compound  space group  case  functional  remark  net magnetic moment μ [Bohr magnetons per atom]  observed
Co4Pt5Cu  P4/mmm  -  HSE06  -  1.03  -
CsRb2MnO4  I-42m  under an applied pressure of 1 GPa  LDA  -  0.25  -
FeSc2Si2  P4/mbm  -  r2SCAN  -  0.34  -
FeCN2  P-6m2  -  OFR2  -  0.00  -
Fe2Pd5  C2/c  uniaxial strain ∥ [010]: -2.4%  EV93  -  1.13  -
Zn4MnSe4Te  I-4  -  r2SCANh  -  0.50  -
CrAsSe  Pca21  AFM ↑↓↑↓  HSE06  -  0.00  -
Pt3Ni2Al  Cmmm  -  HSE06  -  0.46  -
Heusler MnCo2Si  Fm-3m  +2.4% biaxial strain in the (001) plane  TM  -  1.25  unstrained MnCo2Si (Fm-3m): saturation moment per atom 1.27 μB (ground state)
Fe4CoPd3  P4/mmm  -  HSE06  -  2.00  -
CsTlVF2Br4  I-4m2  -  r2SCAN  -  0.11  -
Mn6CAs2  P-31m  under an applied pressure of 10 GPa  PBEsol  doubtful  0.12  -